Simulation summary

Task: estimate the r2SCAN result for La5AuSn3 in P63/mcm.
Answer: lanthanum 5d density of states at the Fermi energy per eV per lanthanum atom 0.87, lanthanum 4f density of states at the Fermi energy per eV per lanthanum atom 0.070, gold 5d density of states at the Fermi energy per eV per gold atom 0.037, tin 5s density of states at the Fermi energy per eV per tin atom 0.012 and tin 5p density of states at the Fermi energy per eV per tin atom 0.16

Q: What does r2SCAN give for Ta3Cr2Ru in P4/mmm?
A: The tantalum 5d density of states at the Fermi energy per eV per tantalum atom is 0.24, the chromium 3d density of states at the Fermi energy per eV per chromium atom is 0.61 and the ruthenium 4d density of states at the Fermi energy per eV per ruthenium atom is 0.24.

Task: estimate the r2SCAN result for Zr2Ga in P-62m.
Answer: zirconium 4d density of states at the Fermi energy per eV per zirconium atom 0.79, gallium 4s density of states at the Fermi energy per eV per gallium atom 0.023 and gallium 4p density of states at the Fermi energy per eV per gallium atom 0.25

Q: What does r2SCAN give for MoRu3Ga2 in P4/mmm?
A: The molybdenum 4d density of states at the Fermi energy per eV per molybdenum atom is 1.36, the ruthenium 4d density of states at the Fermi energy per eV per ruthenium atom is 0.79, the gallium 4s density of states at the Fermi energy per eV per gallium atom is 0.011 and the gallium 4p density of states at the Fermi energy per eV per gallium atom is 0.10.

Task: estimate the r2SCAN+rVV10 result for Y5Bi4P in I4/m.
Answer: yttrium 4d density of states at the Fermi energy per eV per yttrium atom 0.15, bismuth 6s density of states at the Fermi energy per eV per bismuth atom 0.001, bismuth 6p density of states at the Fermi energy per eV per bismuth atom 0.10 and phosphorus 3p density of states at the Fermi energy per eV per phosphorus atom 0.046

Q: What does r2SCAN give for HfTiB4 in P6/mmm?
A: The hafnium 5d density of states at the Fermi energy per eV per hafnium atom is 0.17, the titanium 3d density of states at the Fermi energy per eV per titanium atom is 0.36 and the boron 2p density of states at the Fermi energy per eV per boron atom is 0.033.

Q: What does r2SCAN give for TaVFe4 in F-43m?
A: The tantalum 5d density of states at the Fermi energy per eV per tantalum atom is 0.77, the vanadium 3d density of states at the Fermi energy per eV per vanadium atom is 1.25 and the iron 3d density of states at the Fermi energy per eV per iron atom is 0.69.

Q: What does r2SCAN give for Ga8As7N in F-43m?
A: The gallium 4s density of states at the Fermi energy per eV per gallium atom is 0.009, the gallium 4p density of states at the Fermi energy per eV per gallium atom is 0.020, the arsenic 4s density of states at the Fermi energy per eV per arsenic atom is 0.001, the arsenic 4p density of states at the Fermi energy per eV per arsenic atom is 0.091 and the nitrogen 2p density of states at the Fermi energy per eV per nitrogen atom is 0.043.